DFT results

When rhombohedral FrSbO3 (R-3) is calculated with HSE06, the theoretical least direct gap is 4.37 eV, the theoretical band gap with spin-orbit coupling is 4.14 eV and the theoretical least direct gap with spin-orbit coupling is 4.27 eV. We ran r2SCAN on Rb2Cd2(SO4)3 (P213) and found that its formation energy is -1.73 eV per atom. When HfTi3C2As2 (P3m1) is calculated with r2SCAN (remark: metallic, and in good metals electrons carry most of the heat), the electronic thermal conductivity by Wiedemann Franz at 300 K is 14 W/(m K), the bulk over shear modulus is 2.02, the longitudinal sound speed is 6.32 km/s, the transverse sound speed is 3.45 km/s, the mean sound speed is 3.85 km/s, the Debye temperature is 476 K and the minimum lattice thermal conductivity is 1.3 W/(m K). When YTeCl (Pmmn) is calculated with r²SCAN+rVV10, the volume is 32.9 Å³ per atom.